## α-cristobalite SiO2(101) slab bearing 4.9 single silanols (≡Si-OH) per square nanometer of surface, band of the Si-O stretch of O bonded to Hf and Si (mixed with the Hf-O stretch of O bonded to Hf and Si; one mode per cell) at the reacting site before the step O-HfBr3* + H2S → O-HfBr2(SH)* + HBr (earlier: HfBr4 binds at O-H and loses Br as HBr), 1.6 nm² cell
HSE06-D3(BJ) results
remark: such values missed their lab check in r2SCAN+rVV10
harmonic vibrational wavenumber ν̃: 1034 cm^-1